Calculated properties

Task: estimate the SevenNet-l3i5 (machine-learned potential) result for La4CoBi2 (I4/mmm, No. 139).
Answer: elastic constant C44 3.70 GPa, Poisson's ratio (Hill average) 0.413, longitudinal speed of sound in a polycrystal 2.943 km/s, transverse speed of sound in a polycrystal 1.134 km/s and elastic Debye temperature 118.6 K

Q: What does MACE-MPA-0 (machine-learned potential) give for ordered LaP0.5As0.5 (P4/mmm, No. 123)?
A: The elastic constant C44 is 35.73 GPa, the Poisson's ratio (Hill average) is 0.222, the longitudinal speed of sound in a polycrystal is 4.750 km/s, the transverse speed of sound in a polycrystal is 2.840 km/s and the elastic Debye temperature is 305.4 K.

Q: What does PBEsol give for Hg2BeSTe2 (I-4m2, No. 119)?
A: The elastic constant C44 is 26.66 GPa, the Poisson's ratio (Hill average) is 0.334, the longitudinal speed of sound in a polycrystal is 3.331 km/s, the transverse speed of sound in a polycrystal is 1.662 km/s and the elastic Debye temperature is 184.8 K.

Task: estimate the r²SCAN result for MgIn2HfO6 (R-3, No. 148) (remark: doubtful: the cells may differ in a second way, such as a distortion that only some of them made, so their differences needn't come from the stated change).
Answer: elastic constant C44 74.87 GPa

Task: estimate the SevenNet-0 (machine-learned potential) result for Cd4Ag5 (I4/mmm).
Answer: elastic constant C44 14.95 GPa, Poisson's ratio (Hill average) 0.415, longitudinal speed of sound in a polycrystal 3.105 km/s, transverse speed of sound in a polycrystal 1.183 km/s and elastic Debye temperature 148.5 K

Task: estimate the SevenNet-l3i5 (machine-learned potential) result for Mo5W4Al (P4/mmm) (on the lattice of Ta5W4Al).
Answer: elastic constant C44 51.32 GPa, Poisson's ratio (Hill average) 0.367, longitudinal speed of sound in a polycrystal 4.495 km/s, transverse speed of sound in a polycrystal 2.060 km/s and elastic Debye temperature 269.0 K

Task: estimate the MACE-MPA-0 (machine-learned potential) result for MnFeNi4Ga2 (P4/mmm, No. 123).
Answer: elastic constant C44 106.8 GPa, Poisson's ratio (Hill average) 0.307, longitudinal speed of sound in a polycrystal 5.523 km/s, transverse speed of sound in a polycrystal 2.912 km/s and elastic Debye temperature 422.2 K

Task: estimate the MACE-MPA-0 (machine-learned potential) result for Sc3CoGa3Ge2 (P-62m, No. 189).
Answer: elastic constant C44 75.62 GPa, Poisson's ratio (Hill average) 0.272, longitudinal speed of sound in a polycrystal 5.344 km/s, transverse speed of sound in a polycrystal 2.990 km/s and elastic Debye temperature 385.7 K

Q: What does PET-OMat-S (machine-learned potential) give for WNi4Ag3 (I4/mmm)?
A: The elastic constant C44 is 80.73 GPa, the Poisson's ratio (Hill average) is 0.349, the longitudinal speed of sound in a polycrystal is 4.474 km/s, the transverse speed of sound in a polycrystal is 2.156 km/s and the elastic Debye temperature is 300.2 K.

Task: estimate the HSE06 result for ZrRu2N (P4/nmm, No. 129) (remark: doubtful: the cell is unstable against strain in DFT).
Answer: elastic constant C44 118.8 GPa, Poisson's ratio (Hill average) 0.286, longitudinal speed of sound in a polycrystal 6.870 km/s, transverse speed of sound in a polycrystal 3.759 km/s and elastic Debye temperature 530.5 K

Task: estimate the SevenNet-l3i5 (machine-learned potential) result for Ca2Ir4ZnSi3 (P-4m2, No. 115).
Answer: elastic constant C44 35.07 GPa, Poisson's ratio (Hill average) 0.384, longitudinal speed of sound in a polycrystal 4.638 km/s, transverse speed of sound in a polycrystal 2.013 km/s and elastic Debye temperature 261.6 K

Task: estimate the PET-OMat-S (machine-learned potential) result for BaCa2Al2Ga2 (R-3m, No. 166).
Answer: elastic constant C44 25.18 GPa, Poisson's ratio (Hill average) 0.182, longitudinal speed of sound in a polycrystal 4.370 km/s, transverse speed of sound in a polycrystal 2.725 km/s and elastic Debye temperature 295.2 K

Q: What does PET-OMat-S (machine-learned potential) give for Pb2ZnSeTe2 (I4/mmm, No. 139)?
A: The elastic constant C44 is 7.61 GPa, the Poisson's ratio (Hill average) is 0.237, the longitudinal speed of sound in a polycrystal is 2.449 km/s, the transverse speed of sound in a polycrystal is 1.438 km/s and the elastic Debye temperature is 149.6 K.

Task: estimate the MACE-MPA-0 (machine-learned potential) result for Mg3NbAu4 (P4/mmm).
Answer: elastic constant C44 63.94 GPa, Poisson's ratio (Hill average) 0.347, longitudinal speed of sound in a polycrystal 3.471 km/s, transverse speed of sound in a polycrystal 1.678 km/s and elastic Debye temperature 215.0 K

Task: estimate the SevenNet-l3i5 (machine-learned potential) result for Sr2Ni3ZnGe4 (P-4m2).
Answer: elastic constant C44 32.87 GPa, Poisson's ratio (Hill average) 0.350, longitudinal speed of sound in a polycrystal 4.141 km/s, transverse speed of sound in a polycrystal 1.991 km/s and elastic Debye temperature 253.5 K

Q: What does SevenNet-l3i5 (machine-learned potential) give for Ca2SeF2 (P-3m1, No. 164)?
A: The elastic constant C44 is 38.17 GPa, the Poisson's ratio (Hill average) is 0.256, the longitudinal speed of sound in a polycrystal is 5.334 km/s, the transverse speed of sound in a polycrystal is 3.057 km/s and the elastic Debye temperature is 378.1 K.

Q: What does PET-OMAD-S (machine-learned potential) give for CsK5Sb2 (P3m1)?
A: The elastic constant C44 is 5.72 GPa, the Poisson's ratio (Hill average) is 0.261, the longitudinal speed of sound in a polycrystal is 2.747 km/s, the transverse speed of sound in a polycrystal is 1.562 km/s and the elastic Debye temperature is 147.0 K.

Q: What does PET-MAD-S 1.6 (machine-learned potential) give for Mg4Au3Ge (R-3m, No. 166)?
A: The elastic constant C44 is 15.52 GPa, the Poisson's ratio (Hill average) is 0.392, the longitudinal speed of sound in a polycrystal is 3.286 km/s, the transverse speed of sound in a polycrystal is 1.385 km/s and the elastic Debye temperature is 178.4 K.

Q: What does PET-OMat-S (machine-learned potential) give for SnHg3Se4 (I4/mmm)?
A: The elastic constant C44 is 17.58 GPa, the Poisson's ratio (Hill average) is 0.342, the longitudinal speed of sound in a polycrystal is 3.019 km/s, the transverse speed of sound in a polycrystal is 1.479 km/s and the elastic Debye temperature is 168.8 K.

Task: estimate the PET-OMat-S (machine-learned potential) result for Y3PdZn2 (P4/mmm, No. 123).
Answer: elastic constant C44 32.87 GPa, Poisson's ratio (Hill average) 0.295, longitudinal speed of sound in a polycrystal 4.181 km/s, transverse speed of sound in a polycrystal 2.254 km/s and elastic Debye temperature 265.6 K

Q: What does MACE-MPA-0 (machine-learned potential) give for Ir4Co (R-3m, No. 166)?
A: The elastic constant C44 is 165.8 GPa, the Poisson's ratio (Hill average) is 0.274, the longitudinal speed of sound in a polycrystal is 5.580 km/s, the transverse speed of sound in a polycrystal is 3.114 km/s and the elastic Debye temperature is 429.1 K.

Q: What does EAM (force field) give for CoPtNi2 (I-4m2, No. 119)?
A: The elastic constant C44 is 96.92 GPa, the Poisson's ratio (Hill average) is 0.358, the longitudinal speed of sound in a polycrystal is 4.630 km/s, the transverse speed of sound in a polycrystal is 2.175 km/s and the elastic Debye temperature is 321.9 K.

Q: What does SevenNet-0 (machine-learned potential) give for EuZnSbF (P4/nmm, No. 129)?
A: The elastic constant C44 is 13.01 GPa, the Poisson's ratio (Hill average) is 0.362, the longitudinal speed of sound in a polycrystal is 3.216 km/s, the transverse speed of sound in a polycrystal is 1.494 km/s and the elastic Debye temperature is 180.1 K.

Task: estimate the PBEsol result for TiFeNiZn (F-43m) (on the lattice of TiFeNiAl).
Answer: elastic constant C44 104.8 GPa, largest spin moment on one atom 0.000 μB, Poisson's ratio (Hill average) 0.303, longitudinal speed of sound in a polycrystal 6.072 km/s, transverse speed of sound in a polycrystal 3.226 km/s and elastic Debye temperature 467.7 K

Task: estimate the PET-OMat-S (machine-learned potential) result for Hf6RuTeSe (P-6, No. 174).
Answer: elastic constant C44 66.08 GPa, Poisson's ratio (Hill average) 0.323, longitudinal speed of sound in a polycrystal 3.789 km/s, transverse speed of sound in a polycrystal 1.939 km/s and elastic Debye temperature 236.7 K

Task: estimate the PBEsol result for PbZrN2 (R-3m) (on the lattice of CaZrN2).
Answer: elastic constant C44 138.2 GPa, Poisson's ratio (Hill average) 0.294, longitudinal speed of sound in a polycrystal 6.344 km/s, transverse speed of sound in a polycrystal 3.427 km/s and elastic Debye temperature 484.4 K

Task: estimate the MACE-MPA-0 (machine-learned potential) result for Co5Pt2PdNi2 (P4/mmm, No. 123).
Answer: elastic constant C44 133.1 GPa, Poisson's ratio (Hill average) 0.290, longitudinal speed of sound in a polycrystal 5.370 km/s, transverse speed of sound in a polycrystal 2.919 km/s and elastic Debye temperature 416.8 K

Q: What does PET-OMat-S (machine-learned potential) give for CsIn4I5 (R-3m, No. 166)?
A: The elastic constant C44 is 9.13 GPa, the Poisson's ratio (Hill average) is 0.317, the longitudinal speed of sound in a polycrystal is 2.086 km/s, the transverse speed of sound in a polycrystal is 1.080 km/s and the elastic Debye temperature is 99.96 K.

Q: What does MACE-MPA-0 (machine-learned potential) give for Ti2Mo5 (R-3m, No. 166)?
A: The elastic constant C44 is 109.2 GPa, the Poisson's ratio (Hill average) is 0.335, the longitudinal speed of sound in a polycrystal is 6.231 km/s, the transverse speed of sound in a polycrystal is 3.103 km/s and the elastic Debye temperature is 412.6 K.

Q: What does PET-OMat-S (machine-learned potential) give for Mg2CdHgTe4 (I-4, No. 82)?
A: The elastic constant C44 is 16.99 GPa, the Poisson's ratio (Hill average) is 0.350, the longitudinal speed of sound in a polycrystal is 3.173 km/s, the transverse speed of sound in a polycrystal is 1.522 km/s and the elastic Debye temperature is 155.0 K.

Q: What does SevenNet-0 (machine-learned potential) give for Ti3Ge2SiN8 (R3m, No. 160)?
A: The elastic constant C44 is 96.93 GPa, the Poisson's ratio (Hill average) is 0.289, the longitudinal speed of sound in a polycrystal is 8.614 km/s, the transverse speed of sound in a polycrystal is 4.691 km/s and the elastic Debye temperature is 716.1 K.

Q: What does SevenNet-l3i5 (machine-learned potential) give for AgCu2PbSe4 (I-42m, No. 121)?
A: The elastic constant C44 is 12.89 GPa, the Poisson's ratio (Hill average) is 0.409, the longitudinal speed of sound in a polycrystal is 3.247 km/s, the transverse speed of sound in a polycrystal is 1.272 km/s and the elastic Debye temperature is 146.2 K.